Simulation summary

At the r²SCAN level, WYN₃(110) surface (C2/c) (terminated by a half layer of N, with Y beneath) shows an offset of occupied surface levels above the VB edge of 0.67 eV, a bulk CBM minus lowest unoccupied surface-state energy of 0.14 eV and a mean in-plane tensile surface stress of 0.9 N/m.

At the r²SCAN level, the (011) surface of Y2Mo4O15 (P21/c) (ending in O over 2 O) shows an offset of occupied surface levels above the VB edge of 0.43 eV, a bulk CBM minus lowest unoccupied surface-state energy of 0.12 eV and a mean in-plane tensile surface stress of 0.0 N/m.

According to r²SCAN, CsLaS₂O₈(101̄) surface (P2₁/c) (terminated by a half layer of O, with a half layer of O, a half layer of O, S, a half layer of O, CsLaO, S, O, O, O, O, O, O, S, CsLaO and 2 O beneath) has an offset of occupied surface levels above the VB edge of 0.58 eV and a mean in-plane tensile surface stress of 0.4 N/m.

At the r²SCAN level, beta-SrGeP₂O₈(001) surface (terminated by a half layer of Sr, with O beneath) shows an offset of occupied surface levels above the VB edge of 0.22 eV and a mean in-plane tensile surface stress of -0.8 N/m.